{"compound": "La6Sn2NO", "space_group": "Fm-3m, No. 225", "system": "Bi_Sn center, 1 in 8", "method": "vdW-DF3-opt2", "remark": "doubtful: it includes the strain energy of another functional's geometry", "substitution energy E_sub [eV]": 0.08}
{"compound": "TiCrN2", "space_group": "P-3m1, No. 164", "system": "Sn_Cr center (site 1 of 2), 1 in 12", "method": "DFT-r2SCAN", "remark": "not the ground state", "substitution energy E_sub [eV]": 3.69}
{"compound": "Sr3In11", "space_group": "C2/m, No. 12", "system": "K_Sr center (12-fold site), 1 in 6", "method": "DFT-HSE06", "substitution energy E_sub [eV]": 1.07}
{"compound": "Sn5Ge4Si3", "space_group": "P3m1, No. 156", "system": "Mn_Si center (next to 3 Ge and 1 Sn), 1 in 9", "method": "DFT-r2SCAN", "remark": "doubtful", "substitution energy E_sub [eV]": 0.58}
{"compound": "MgLa2Si2", "space_group": "P4/mbm, No. 127", "system": "Ca_La center, 1 in 12", "method": "BEEF-vdW", "remark": "doubtful: it includes the strain energy of another functional's geometry", "substitution energy E_sub [eV]": 0.71}
{"compound": "half-Heusler TiPtGe", "space_group": "F-43m", "system": "Ir substituting for Ge, 1 in 8", "method": "vdW-DF2", "substitution energy E_sub [eV]": 2.09}
{"compound": "MnFe2Si", "space_group": "Fm-3m, No. 225", "system": "Co_Si center, 1 in 8", "method": "SevenNet-l3i5 (machine-learned potential)", "substitution energy E_sub [eV]": 1.71}
{"compound": "Cd6S4SeTe", "space_group": "P1, No. 1", "system": "Al_Cd center (next to 2 S, 1 Se and 1 Te), 1 in 12", "method": "r2SCAN+rVV10", "substitution energy E_sub [eV]": 0.35}
{"compound": "Ag2SnBiTe4", "space_group": "P2/m, No. 10", "system": "W_Bi center, 1 in 4", "method": "MACE-MPA-0 (machine-learned potential)", "substitution energy E_sub [eV]": 1.86}
{"compound": "La4GaSn3", "space_group": "Pmm2, No. 25", "system": "Zn_Sn center (site 2 of 3), 1 in 12", "method": "DFT-r2SCAN", "substitution energy E_sub [eV]": 1.64}
{"compound": "Ni2AuCuSn4", "space_group": "P-3m1, No. 164", "system": "Bi_Sn center (next to 3 Cu and 3 Ni), 1 in 16", "method": "DFT-r2SCAN", "substitution energy E_sub [eV]": 0.41}
{"compound": "Cd2Zn2S3Te", "space_group": "P3m1, No. 156", "system": "Bi_Te center (next to 1 Cd and 3 Zn), 1 in 6", "method": "DFT-HSE06", "remark": "doubtful: it includes the strain energy of another functional's geometry", "substitution energy E_sub [eV]": 2.11}
{"compound": "BiS2", "space_group": "C2/m, No. 12", "system": "Te_Bi center (site 1 of 2), 1 in 12", "method": "DFT (LDA)", "remark": "doubtful: it includes the strain energy of another functional's geometry", "substitution energy E_sub [eV]": 1.55}
{"compound": "FePd3", "space_group": "C2/m", "system": "Cd substituting for Pd (site 3 of 3), 1 in 24", "method": "DFT-HSE06", "remark": "doubtful: it includes the strain energy of another functional's geometry", "substitution energy E_sub [eV]": -0.30}
{"compound": "Co2P", "space_group": "P-62m", "system": "Au substituting for Co (4-fold site), 1 in 18", "method": "optB88-vdW", "remark": "doubtful: it includes the strain energy of another functional's geometry", "substitution energy E_sub [eV]": 2.15}
{"compound": "TiAl3-type Pd3In", "system": "Sn_In center, 1 in 8", "method": "DFT-HSE06", "substitution energy E_sub [eV]": -0.18}
{"compound": "CaAg2O4", "space_group": "I4_1/a, No. 88", "system": "Cu_Ag center, 1 in 8", "method": "DFT-HSE06", "substitution energy E_sub [eV]": -1.36}
{"compound": "Ga2Al3O8", "space_group": "C2/m, No. 12", "system": "S_O center (site 1 of 3), 1 in 16", "method": "DFT-PBEsol", "substitution energy E_sub [eV]": 4.40}
{"compound": "scheelite SrWO4", "space_group": "I4_1/a, No. 88", "system": "Sc_W center, 1 in 10", "method": "DFT-r2SCAN", "substitution energy E_sub [eV]": 5.25}
{"compound": "LiTiP2O7", "space_group": "P2_1, No. 4", "system": "Si_P center (site 2 of 2), 1 in 8", "method": "DFT-HSE06", "remark": "doubtful: it includes the strain energy of another functional's geometry", "substitution energy E_sub [eV]": -0.93}
{"compound": "NiGa2O4", "space_group": "I4_1/amd, No. 141", "system": "Pb_Ga center, 1 in 8", "method": "DFT-PBEsol", "substitution energy E_sub [eV]": 3.60}
{"compound": "In2Ga2PAs3", "space_group": "Amm2", "system": "Ti substituting for In, 1 in 8", "method": "DFT-PBEsol", "substitution energy E_sub [eV]": 0.21}
{"compound": "pyrite-type PdN2", "system": "Lu_Pd center, 1 in 8", "method": "SG4", "remark": "doubtful", "substitution energy E_sub [eV]": -2.95}
{"compound": "L12 VPd3", "system": "Zr_V center, 1 in 8", "method": "PET-OMat-S (machine-learned potential)", "remark": "not the ground state", "substitution energy E_sub [eV]": -2.21}
{"compound": "ZrWN2", "space_group": "P-6m2", "system": "Bi substituting for Zr, 1 in 8", "method": "DFT-r2SCAN", "substitution energy E_sub [eV]": 8.17}
{"compound": "Zr2Si", "space_group": "I4/mcm, No. 140", "system": "Al_Zr center, 1 in 16", "method": "DFT-PBEsol", "substitution energy E_sub [eV]": 1.27}
{"compound": "BaSb", "space_group": "P-62m, No. 189", "system": "La_Ba center (site 2 of 2), 1 in 18", "method": "DFT-PBEsol", "remark": "doubtful", "substitution energy E_sub [eV]": -0.05}
{"compound": "Au5Cu3Sn8", "space_group": "P-3m1, No. 164", "system": "Bi_Sn center (site 4 of 4), 1 in 24", "method": "PET-MAD-S 1.6 (machine-learned potential)", "substitution energy E_sub [eV]": 0.24}
{"compound": "alpha-Ta2C", "space_group": "P-3m1", "system": "Na substituting for Ta, 1 in 18", "method": "r2SCAN+SOC", "remark": "doubtful: it includes the strain energy of another functional's geometry", "substitution energy E_sub [eV]": 4.51}
{"compound": "Ag2CdSiS2Se2", "space_group": "C2, No. 5", "system": "Te_Se center, 1 in 8", "method": "DFT-PBEsol", "substitution energy E_sub [eV]": 0.52}
{"compound": "α-B", "space_group": "R-3m", "system": "Sn substituting for B (6-fold site), 1 in 48", "method": "DFT (LDA)", "remark": "doubtful: it includes the strain energy of another functional's geometry", "substitution energy E_sub [eV]": 7.10}
{"compound": "ordered Sn0.1875Ge0.8125", "space_group": "Cm, No. 8", "system": "Si_Sn center (site 3 of 3), 1 in 6", "method": "DFT-r2SCAN", "substitution energy E_sub [eV]": -0.04}